Simulation summary

| Compound | Space group | System | Functional | Remark | Magnetic moment [μB/atom] |
|---|---|---|---|---|---|
| Ni3Si | Fm-3m, #225 | on the lattice of Mn3Si | hybrid DFT (HSE06) | - | 0.01 |
| RuLa2LiO6 | C2/m, #12 | -3.6% biaxial strain in the (001) plane | HLE16 | - | 0.30 |
| V2ErRb3O8 | P-3m1, #164 | -1.2% biaxial strain in the (11-20) plane | DFT (PBEsol) | not the ground state | 0.21 |
| VAg2Cl5Br | I4mm, #107 | - | DFT (r2SCAN) | - | 0.14 |
| CoMn | Pm-3m, #221 | +4.5% uniaxial strain along [001], other dimensions held | MS1 | - | 2.05 |
| Ga3Co5 | Cmmm, #65 | - | MS0 | - | 0.78 |
| TiVMo2O6 | R3 | +2% uniaxial strain along [0001], other dimensions held | DFT (PBEsol) | doubtful | 0.09 |
| Mn2Cd2SSe3 | P1, #1 | - | DFT (r2SCAN) | - | 0.00 |